Formula	Symmetry	Case	Method	Remark	a_iso(¹⁴N) [MHz]	Nitrogen-14 anisotropic hyperfine parameter (A∥ − a)/2 [MHz]	¹⁴N quadrupole coupling constant e²qQ/h [MHz]	Integrated spin magnetization in the atom's Voronoi volume [electrons]
Si2N2O	Cmc21	B on Si's site next to N on O's site, charge +1, spin 1/2, about C1 symmetry, nucleus: N with 1 N at 1.53 Å and 1 Si at 1.75 Å, part of the defect and with the most spin	DD-PBE0 on HSE06 geometries	-	22.7	42.8	-6.40	0.863
β-trisilicon tetranitride	-	interstitial Ir atom, charge -2, spin 1/2, about C3h symmetry, nucleus: N with 3 Si at 1.73 to 1.75 Å, 5.42 Å from the atom with the most spin, mean of 6 alike	PBEsol on HSE06 geometries	this charge is never the stable one	1.08	0.12	-2.28	0.003